Calculated properties

formula & symmetry & functional & remark & onset of direct absorption at 1 per μm [eV] & calculated onset above band gap [eV] & onset of direct absorption at 10 per μm [eV] & direct absorption at 589 nm [per μm] & efficiency of an ideal solar cell 0.5 μm thick by direct absorption [%] \\
\hline
YAgOS & Pcca & r2SCAN shifted to the HSE06 gap & - & 3.33 & 0.09 & 3.72 & 0.00 & 2.1 \\
Rb$_{2}$TlAcF$_{8}$ & P2/m & r2SCAN shifted to the HSE06 gap & - & 5.32 & 0.19 & 5.77 & 0.00 & 0.0 \\
NaGaSn$_{2}$Cl$_{6}$ & R3 & r2SCAN+rVV10 shifted to the HSE06 gap & - & 4.19 & 0.18 & 4.24 & 0.00 & 0.0 \\
K$_{3}$AsS$_{4}$ & Pnma & r2SCAN+rVV10 shifted to the HSE06 gap & - & 3.56 & 0.25 & 3.74 & 0.00 & 1.0 \\
CsK$_{3}$Bi$_{2}$O$_{5}$ & Cm & r2SCAN shifted to the HSE06 gap & - & 4.21 & 0.26 & 4.29 & 0.00 & 0.0 \\
RbHgRhCl6 & P312 & r2SCAN+rVV10 shifted to the HSE06 gap & - & 3.68 & 0.08 & 4.49 & 0.00 & 0.6 \\
KBiMgS$_{3}$ & P2$_{1}$/m & r2SCAN+rVV10 shifted to the HSE06 gap & - & 2.99 & 0.22 & 3.45 & 0.00 & 4.2 \\
RbNaTeF$_{6}$ & P312 & r2SCAN shifted to the HSE06 gap & - & 5.39 & 0.11 & 5.55 & 0.00 & 0.0 \\
C9H14Br2O2 & P-1 & r2SCAN+rVV10 shifted to the HSE06 gap & - & 6.03 & 0.01 & 6.75 & 0.00 & 0.0 \\
Rb2PbI2F2 & I4/mmm & r2SCAN shifted to the HSE06 gap + SOC & - & 2.99 & 0.00 & 3.61 & 0.00 & 4.7 \\
(NH4)2Mg3(HPO4)4·8H2O & P-1 & r2SCAN+rVV10 shifted to the HSE06 gap & - & 8.07 & 0.94 & 8.91 & 0.00 & 0.0 \\
Pu(PO$_{4}$)F & Pnma & r2SCAN shifted to the HSE06 gap & - & 3.08 & 0.16 & 3.36 & 0.00 & 3.7 \\
Cd$_{3}$GeCl$_{8}$ & R$\bar{3}$m & r2SCAN+rVV10 shifted to the HSE06 gap & - & 4.64 & 0.83 & 4.85 & 0.00 & 0.0 \\
C28H28N2O8 & P-1 & r2SCAN+rVV10 shifted to the HSE06 gap & - & 3.88 & 0.09 & 3.96 & 0.00 & 0.1 \\
CH$_{3}$NH$_{3}$SnCl$_{3}$ & Pm & r2SCAN+rVV10 shifted to the HSE06 gap & - & 2.79 & 0.02 & 3.19 & 0.00 & 7.1 \\
NiSbO$_{2}$Cl & P2$_{1}$/m & r2SCAN+U+rVV10 shifted to the HSE06 gap & - & 3.53 & 0.29 & 4.78 & 0.00 & 1.2 \\
LiTiF$_{5}$ & Immm & r2SCAN shifted to the HSE06 gap & - & 6.57 & 0.46 & 6.89 & 0.00 & 0.0 \\
Li$_{4}$HoEr$_{3}$S$_{8}$ & R$\bar{3}$m & r2SCAN shifted to the HSE06 gap & 4f levels left out & 3.94 & 1.03 & 4.00 & 0.00 & 0.1 \\
Ba$_{2}$Al$_{2}$S$_{5}$ & C2/c & r2SCAN+rVV10 shifted to the HSE06 gap & - & 4.56 & 0.32 & 4.94 & 0.00 & 0.0 \\
RbOH & P2$_{1}$/m & r2SCAN shifted to the HSE06 gap & - & 5.05 & 0.12 & 6.51 & 0.00 & 0.0 \\
Y$_{2}$GeO$_{5}$ & Pnma & r2SCAN shifted to the HSE06 gap & - & 5.85 & 0.44 & 6.45 & 0.00 & 0.0 \\
Ti2Sn3O10 & Cmm2 & r2SCAN shifted to the HSE06 gap & - & 4.33 & 0.73 & 4.76 & 0.00 & 0.0 \\
Y$_{3}$CuSiS$_{7}$ & P6$_{3}$ & r2SCAN shifted to the HSE06 gap & - & 3.19 & 0.45 & 3.72 & 0.00 & 2.7 \\
C4H14N3O12S2Tb & P-1 & r2SCAN+rVV10 shifted to the HSE06 gap & 4f levels left out & 4.77 & 0.12 & 6.45 & 0.00 & 0.0 \\